We ran r²SCAN on tetragonal CaMg$_{2}$In$_{5}$ [#139] and found that its principal component of the electric field gradient at the calcium site is 0.60 ×10²¹ V/m², its asymmetry parameter of the electric field gradient at Ca is 0.00, its Ca NQCC (absolute value) is 0.594 MHz, its highest Ca NQR frequency is 0.127 MHz, its principal component of the electric field gradient at the magnesium site is 0.06 ×10²¹ V/m² and its asymmetry parameter of the electric field gradient at Mg is 0.00.